Computed values

YPdGa2 [Cmcm]
functional: DFT (r2SCAN)
remark: without LO-TO splitting
highest zone-center phonon frequency: 224 cm⁻¹